- alpha-Al2O3 (space group R-3c), Br on O's site, net spin 1 μB at charge 0 and 0 μB at charge -1: HISS (remark: one charge is never the lowest (negative U); such values missed their lab check) vertical photoionization energy (electron release from charge -1) 3.42 eV, vertical emission energy if radiative (hole capture at charge -1) 6.02 eV
- hexagonal boron nitride, N-site vacancy (V_N), at the measured lattice, charge 0, spin 1/2, about Cs symmetry, nucleus: N with 3 B at 1.44 to 1.45 Å, 3.94 Å from the atom with the most spin, mean of 2 alike: HSE isotropic ¹⁴N hyperfine coupling a 0.75 MHz, axial ¹⁴N hyperfine coupling b (A∥ = a + 2b) 0.25 MHz, quadrupole coupling eQVzz/h of ¹⁴N -0.08 MHz, net spin on the atom (in its Voronoi cell) 0.005 electrons, net p spin on the atom (in its PAW sphere) 0.002 electrons
- diamond cubic Si (space group Fd-3m), vacancy of Si, net spin 1 μB at charge -1 and 0 μB at charge -2: HISS (remark: the spin is unsure; one vibration describes it poorly; such values missed their lab check) Huang Rhys factor (charge -1, from the geometry of charge -2) 22, effective phonon energy (charge -1, along the -1/-2 configuration coordinate) 17 meV, Huang Rhys factor (charge -2, from the geometry of charge -1) 18, effective phonon energy (charge -2, along the -1/-2 configuration coordinate) 19 meV, emission width at 0 K (hole capture at charge -2) 0.05 eV
- titanium-doped Hf0.5Zr0.5O2 in the polar Pca2_1 phase, Ti on 9.38% of cation sites, stress-free, Zr15Hf14Ti3O64 SQS supercell, one configuration: r2SCAN+rVV10 (remark: not checked against measurements) lattice constant a 5.251 Å, lattice constant b 5.009 Å, lattice constant c 5.046 Å
- an isolated pair of neutral Al and Ta atoms, lowest electronic state found: scalar-relativistic r2SCAN highest occupied orbital energy (0.6 Å apart) -5.04 eV, highest occupied orbital energy (0.7 Å apart) -4.60 eV, highest occupied orbital energy (0.8 Å apart) -4.38 eV, highest occupied orbital energy (0.9 Å apart) -3.77 eV, highest occupied orbital energy (1 Å apart) -3.69 eV, highest occupied orbital energy (1.1 Å apart) -3.91 eV
- dissociation of adsorbed AlBr2 into adsorbed AlBr and Br on W(110): harmonic transition-state theory on rev-vdW-DF2 (remark: this method missed its lab check on barriers; a bond is so stretched that an adsorbate may be little more than its pieces; the barrier may be far too high, as the path may not begin at the reactant's lowest pose; the path may not begin at the reactant's pose; the saddle is mainly another motion than the bond's breaking) log10 of the forward rate constant in s⁻¹ (200 °C) 8.1, log10 of the forward rate constant in s⁻¹ (300 °C) 8.8, log10 of the forward rate constant in s⁻¹ (400 °C) 9.3
- amorphous HfO2 with 6.7 OH per nm², reaction FC6H4NH2 → FC6H4NH2* (which only swaps a proton with the surface), 1.19 nm² cell, gas at 10 Pa: transition-state theory on rev-vdW-DF2//r2SCAN+rVV10 (remark: this method missed its lab check on sticking probabilities; a lower path may exist; one patch of a glass that a learned potential made; other bonds change too; the product can fall back, so it assumes a further step that takes 1 s; the saddle may be that of another motion; the step only swaps a proton, and leaves the molecule whole) log10 of the net rate per site in s⁻¹, ignoring competing reactions (150 °C) -1.8, log10 of the net rate per site in s⁻¹, ignoring competing reactions (250 °C) -3.7, log10 of the net rate per site in s⁻¹, ignoring competing reactions (350 °C) -5.4, log10 of the net rate per site in s⁻¹, ignoring competing reactions (450 °C) -6.6
- hydroxylated monoclinic ZrO2(-111), with 4.5 bridging OH per nm², C atom (in C3H7Cl2Si; bonded to 2 H, C and Si) of reacted Si(nPr)Cl3 (split into C3H7Cl2Si (on O and Zr) and Cl (on Zr)), coverage 0.75 per nm²: r2SCAN+rVV10 (remark: other products may be lower) shortest bond length C-H 1.09 Å, longest bond length C-H 1.10 Å, bond length C-C 1.53 Å, bond length C-Si 1.89 Å, height above the adsorbate-free surface's top heavy atom 2.8 Å
- bare Mo(110), reaction C6H6N* + H2O → aniline + OH* at a full inhibitor layer of aniline (bound by aniline → C6H6N* + ½ H2; 2.6 per nm²), 1.54 nm² cell, gas at 10 Pa: transition-state theory on r2SCAN+rVV10 (remark: this method missed its lab check on layers' densities and losses; the loss may only thin the layer) log10 of the net rate per site in s⁻¹, ignoring competing reactions (150 °C) -17.9, log10 of the net rate per site in s⁻¹, ignoring competing reactions (250 °C) -12.9, log10 of the net rate per site in s⁻¹, ignoring competing reactions (350 °C) -9.6, log10 of the net rate per site in s⁻¹, ignoring competing reactions (450 °C) -7.2
- the gas-phase dissociative electron attachment e⁻ + NiO(OH) → Ni(OH)⁻ + O: PBE0-D3(BJ)//ωB97X-D3(BJ) (remark: not checked against measurements; a ground state's spin is unsure) thermochemical threshold energy at 0 K 2.76 eV
- In-Ga-Zn oxide (amorphous, 1:1:4 metal atomic ratio), Ga atom (bonded to 4 O; 3.04 Å from the defect) at interstitial H (charge -1; as a hydroxyl; nearest metals Zn at 2.5 Å, In at 2.5 Å, Zn at 2.6 Å, Zn at 2.6 Å and In at 2.7 Å): r²SCAN (remark: such values missed their lab check; a learned potential made the glass; it may ionize in a larger cell; metals trap two of the electrons, and in HSE06 such forms are almost never as stable as charge +1; includes a lasting rearrangement of the glass) quadrupole coupling C_Q of ⁷¹Ga 13.6 MHz, field-gradient asymmetry η 0.58
- zinc-blende AlN co-doped with 4.17% Be on the cation sublattice and 4.17% O on the anion sublattice, stress-free, Al46Be2N46O2 SQS supercell, one configuration: GGA-PBEsol (remark: the same calculation in HSE06 missed its lab check) computed band gap (counting any defect levels) 3.11 eV
- wurtzite-type AlN with magnesium substituted on 16.7% and tantalum on 8.33% of the cation sites, (0001) epitaxial film, biaxial strain of -1%, alloy modelled by one Al36Mg8Ta4N48 SQS, spatially uniform P reversal passing through hexagonal BN-like layers: r²SCAN (remark: not checked against measurements) switching barrier 399.7 meV per formula unit, energy of the reversed state relative to the start, with the dopants left in place 6.6 meV per formula unit, spontaneous polarization (half the charge switched along c) 132.2 μC/cm²
- surface V_Hf on Hf2Si(101) (CuAl2 prototype, Hf/Si termination), unreconstructed, termination with the lowest surface energy: r2SCAN + transition-state theory with r2SCAN vibrations (remark: this method missed its lab check on pure metals' adatoms; may include the magnetism of the slab's underside; uses lower magnetic states in which it wasn't relaxed; this ideal face wouldn't be stable in equilibrium; the path runs obliquely to this direction) log10 of the defect's own diffusion coefficient in cm²/s at 300 °C (along [-1-11]) -24.0, log10 of the surface mass-transport diffusivity δD in cm³/s at 100 °C (along [-1-11], stoichiometric crystal) -51.7, log10 of the surface mass-transport diffusivity δD in cm³/s at 300 °C (along [-1-11], stoichiometric crystal) -36.8, log10 of the surface mass-transport diffusivity δD in cm³/s at 400 °C (along [-1-11], stoichiometric crystal) -32.6
- alpha-gallium sesquioxide, substitutional Ti on the Ga site (Ti_Ga), defects of charge +1 at 1 × 10²⁰ cm⁻³, no scattering by free electrons or holes: PBEsol (partly with r2SCAN force constants) + T-matrix and Boltzmann transport (remark: the same calculation in r2SCAN missed its lab check on dopants that give free carriers; the defect's scattering is probably a little low) mean phonon-defect scattering rate from the force-constant change alone (1.5 THz) 0.27 ns⁻¹, mean phonon-defect scattering rate from the force-constant change alone (2 THz) 1.2 ns⁻¹, mean phonon-defect scattering rate from the force-constant change alone (3 THz) 16 ns⁻¹, mean phonon-defect scattering rate from the force-constant change alone (4 THz) 39 ns⁻¹, mean phonon-defect scattering rate from the force-constant change alone (6 THz) 31 ns⁻¹, mean phonon-defect scattering rate from the force-constant change alone (8 THz) 81 ns⁻¹
- gaseous Hf(OMe)4(PH3), name: tetramethoxo(phosphine)hafnium: binary-encounter-Bethe (BEB) theory on Hartree-Fock orbitals with an ωB97M-V threshold (remark: not checked against measurements; Hartree-Fock's electronic state may differ from DFT's) electron-impact ionization rate coefficient (Maxwellian electrons, kT = 2 eV) 4.4e-16 m³/s, electron-impact ionization rate coefficient (Maxwellian electrons, kT = 3 eV) 3.9e-15 m³/s, electron-impact ionization rate coefficient (Maxwellian electrons, kT = 5 eV) 2.8e-14 m³/s, electron-impact ionization rate coefficient (Maxwellian electrons, kT = 10 eV) 1.6e-13 m³/s